DFT results

* Pd₃₂N (Pm-3m), treated as non-magnetic: r2SCAN meta-GGA E_form 0.0 eV atom⁻¹
* Al₂ZnO₄ spinel: r²SCAN+rVV10 theoretical density 4.65 g/cm3, E_compound − E_competing phases -66 meV atom⁻¹, E_coh per atom 5.88 eV atom⁻¹ [experimental value: density = 4.58 g/cm³ (spinel)]
* BeZn₃Cd₈Mg₄Te₁₆ (I-4): HSEsol net spin moment 0.0 μ_B/atom
* Sn₄Na₂O₉ (P-3c1): HSE06 hybrid DFT calculated smallest direct gap 3.51 eV, calculated Eg^SOC 3.47 eV, theoretical density 5.98 g/cm3, E_compound − E_competing phases 63 meV atom⁻¹
* BiAgF₄ (P4/mmm): r²SCAN0 net spin moment 0.0 μ_B/atom
* Sr₂OTe (P4/nmm): QSGW with the vertex vertex-corrected QSGW band gap 3.99 eV, minimum direct band gap from QSGW with vertex corrections 3.99 eV
* Bi₄Sb₂Se₉ (P-3m1): r²SCAN+rVV10 V/N 28 Å³/atom
* ordered Mg₀.₅Cd₀.₅O (R-3m), interstitial Mg: r2SCAN meta-GGA intercalation voltage for one added Mg atom -1.55 V, ΔV_rel(Mg_i) 24.3 Å^3, difference in total cell magnetic moment (with minus without one interstitial Mg atom) 0.00 Bohr magnetons